DFT results

LaTiClF6 (space group P4/nmm, #129) was studied in DFT (r2SCAN), where its formation energy equals -3.79 eV per atom. Within DFT (r2SCAN), TcAlGe (space group C2/c) is found to have a formation energy of -0.38 eV per atom. YRhAsO (space group P4/nmm) was studied in DFT (PBEsol), where its formation energy equals -2.00 eV per atom. La23RuO24(O2)12 (space group Pm) was studied in DFT (r2SCAN), where its formation energy equals -3.01 eV per atom.